Calculated properties

Ag4PdNiSn2 (Pm) / TPSS (remark: doubtful: it includes the strain energy of another functional's geometry) / E<sub>form</sub>: -0.09 eV per atom